First-principles data

According to r2SCAN-L, a bismuth dopant on a selenium site (BiSe) (site 2 of 5) in Pt₅SSe₅Te₄ (space group No. 156) (sublattice concentration 1/15) (remark: doubtful: it includes the strain energy of another functional's geometry) has a substitution energy of 0.00 eV.
According to r2SCAN, the (010) surface of SrAu2SiSe4 (space group I222) (7.7 Å film) has a calculated band gap of 1.99 eV.
According to SG4, ScTiCu₄Al₂ (space group No. 141) (remark: doubtful: it includes the strain energy of another functional's geometry) has an energy of formation of -0.37 eV per atom.
At the PBEsol level, the (112̄0) surface plane of MgLaNi₂As₂ (space group No. 164) (8.2-Å-thick slab) shows a surface energy of 1.19 J/m².
At the vdW-DF-C09 level, MgCd₂Te₂Se (space group No. 1) (remark: doubtful: it includes the strain energy of another functional's geometry) shows an energy of mixing from MgCd2Te3 and MgCd2Se3 in the Cc structure of 11.1 meV/atom.
According to PBEsol, the (010) surface plane of V₃W₃Mo₂ (space group No. 71) (10.9-Å-thick slab) has a density of states within about 0.2 eV of the Fermi level of 0.737 states/eV per atom.
At the rSCAN level, the neutral hydrogen interstitial (Hᵢ) in WRuIr₂O₈ (space group No. 35) (supercell size: 24 atoms) shows a density of states within about 0.4 eV of the Fermi level of 0.406 states/eV per atom.
At the r2SCAN level, a hafnium dopant on a titanium site (HfTi) in TiNb₂Pt (space group No. 131) (sublattice concentration 1/8) shows a density of states within about 0.4 eV of the Fermi level of 0.802 states/eV per atom.
According to WC, a neutral arsenic vacancy (VAs) (next to 4 Al) in InAl₃As₃Sb (space group No. 6) (supercell size: 32 atoms) (remark: doubtful: the moment doesn't fit the electron count, so bands are partly filled on this k-mesh) has a calculated widest gap near the Fermi level of 0.309 eV and a calculated gap between filled and empty levels of 0.000 eV.
At the HSE06 level, the (101̄1) surface plane of hcp aluminum (10.9-Å-thick slab) shows a density of states within about 0.2 eV of the Fermi level of 0.418 states/eV per atom.
According to PBEsol, the (100) surface of NaNpCO5 (space group Pmn21) (12.2 Å film) has a largest spin moment on one atom of 1.616 μB.
According to LDA, the (100) surface plane of TiGeO₄ (space group No. 119) (3.7-Å-thick slab) has an electron affinity of 5.07 eV.
According to HSE06, the (110) surface plane of Ti₄AuIn₃ (space group No. 123) (4.2-Å-thick slab) has a calculated band gap of 0.00 eV.
At the PBEsol level, Hf₄Zr₈Ag₃Au (space group No. 139) shows an energy of formation of -0.17 eV per atom.
At the PBEsol level, the (010) surface of In4AsSb3 (space group C2/m) (10.4 Å film) shows a work function of 4.43 eV.
According to HSE06, a two-dimensional structure of SbBO₃ has a lattice constant a of 4.781 Å, a lattice constant b of 4.808 Å and a height between the outermost atoms of 3.673 Å.
At the HSE06 level, the (112̄0) surface plane of RuNiCu₂ (space group No. 160) (5.1-Å-thick slab) shows a calculated band gap of 0.00 eV.
At the r2SCAN+D3(BJ) level, a platinum dopant on an aluminum site (PtAl) (site 2 of 2) in D022 tantalum trialuminide (sublattice concentration 1/27) (remark: doubtful) shows a substitution energy of -0.81 eV.
At the PBEsol level, AgAuAl2STe3 (space group P1) (remark: doubtful: the cell and its end members may not have kept one structure) shows an energy of mixing from Ag2Al2STe3 and Au2Al2STe3 in the P1 structure of 8.266 meV/atom.
At the PBEsol level, the (101̄0) surface plane of Ti₅Co₇ (space group No. 164) (8.2-Å-thick slab) shows a density of states within about 0.2 eV of the Fermi level of 1.470 states/eV per atom, a spin polarisation near the Fermi level of -3.88 % and a largest spin moment on one atom of 0.568 μB.
According to r2SCAN, Zr₃MoZn₂ (space group No. 65) has a calculated band gap of 0.00 eV.
According to PET-OMat-S (machine-learned potential), the (110) surface of Sr2MgAg (space group P4/mmm) (8.3 Å film) has a surface energy of 0.41 J/m².
According to r2SCAN, the (010) surface plane of ZrPt₄Pd (space group No. 63) (11.9-Å-thick slab) has a surface energy of 2.32 J/m².
At the r2SCAN level, the (10-10) surface of Ti3Mo3Ge2Si (space group P-62m) (6.0 Å film) shows a surface energy of 2.21 J/m².
At the r2SCAN level, ZnPb3Se4 (space group Pm-3m) (remark: doubtful) shows a density of states within about 0.4 eV of the Fermi level of 0.176 states/eV per atom.
At the PBEsol level, a thin (110)-oriented layer of HoPO₄ (holmium phosphate) (thickness of about 10 Å, with substitution of the outermost O by S) shows a net moment of 0.64 μB per atom.
At the PBEsol level, a neutral nitrogen vacancy (VN) (next to 3 Sc and 3 Ti) in Sc₃Ti₅N₈ (space group No. 166) (32-site supercell, all Δμ = 0 relative to the elemental phases) shows a defect formation energy of 3.63 eV.
According to r2SCAN0, a scandium dopant on a barium site (ScBa) in tetragonal barium peroxide (space group No. 139) (12.5% Sc-doped) has a calculated widest gap near the Fermi level of 4.162 eV, a calculated gap between filled and empty levels of 4.162 eV, a net spin moment of the cell of 1 μB and a largest spin moment on one atom of 0.747 μB.
According to SevenNet-l3i5 (machine-learned potential), a hafnium dopant on a scandium site (HfSc) in ScCu₅Sn₂ (space group No. 123) (sublattice concentration 1/4) has a substitution energy of 0.65 eV.
At the MS-B86bl level, S substituting for P (site 1 of 3) in Ga2Al3P5 (space group I-4m2) (1 in 25) (remark: doubtful: it includes the strain energy of another functional's geometry) shows a substitution energy of 0.57 eV.
At the HSE06 level, an arsenic dopant on a vanadium site (As_{V}) in scheelite-type scandium vanadate (sublattice concentration 1/8) shows a substitution energy of 3.64 eV.
At the N12 level, a palladium dopant on a platinum site (PdPt) (next to 6 Te) in Pt₂Te₃ (space group No. 166) (sublattice concentration 1/16) (remark: doubtful: it includes the strain energy of another functional's geometry) shows a substitution energy of 0.29 eV.